According to B2GP-PLYP-D3(BJ)//ωB97X-D3(BJ), the gas-phase ion-pair formation e⁻ + Al(iBu)2 → Al(iBu)⁺ + iBu⁻ + e⁻ (remark: not checked against measurements) has a thermochemical threshold E_th(0 K) of 8.92 eV.
At the B2GP-PLYP-D3(BJ)//ωB97X-D3(BJ) level, the gas-phase ion-pair formation e⁻ + CH2FCN → CH2FC⁻ (as loosely held pieces) + N⁺ + e⁻ (parent molecule: fluoroacetonitrile) (remark: not checked against measurements) shows a thermochemical threshold E_th(0 K) of 18.79 eV.
At the B2GP-PLYP-D3(BJ)//ωB97X-D3(BJ) level, the gas-phase dissociative electron attachment e⁻ + Rh(NMe2)2 → Rh(NMe2) + NMe2⁻ (remark: not checked against measurements) shows a thermochemical threshold E_th(0 K) of 2.43 eV.
At the PBE0-D3(BJ)//ωB97X-D3(BJ) level, the gas-phase dissociative electron attachment e⁻ + TiOF2 → TiOF + F⁻ (remark: not checked against measurements) shows a thermochemical threshold E_th(0 K) of 2.97 eV.